Calculated properties

LAK on r²SCAN geometries predicts that an O atom (bonded to 3 In and 1 Zn; 2.92 Å from the defect) at interstitial H (charge -1; as H on metal; nearest metals In at 1.8 Å, In at 2.1 Å, Zn at 2.9 Å, In at 3.4 Å and In at 3.5 Å) in low-density a-InGaZnO4 (ρ = 5.53 g/cm³) (remark: such values missed their lab check; a learned potential made the glass; usually not the lowest form at this charge) has a quadrupole coupling C_Q of ¹⁷O of 0.98 MHz.
LAK on r²SCAN geometries predicts that an O atom (bonded to 3 In and 1 Zn; to 3 In without the defect; 2.36 Å from the defect) at an O vacancy (charge +2; the missing O was bonded to 2 In, 1 Ga and 1 Zn; nearest metals Zn at 1.9 Å, Ga at 2.0 Å, In at 2.4 Å, In at 2.6 Å and Ga at 3.3 Å) in amorphous InGaZnO_x (In/Ga/Zn molar ratio 2/1/2) (remark: such values missed their lab check; a learned potential made the glass) has a quadrupole coupling C_Q of ¹⁷O of 2.41 MHz.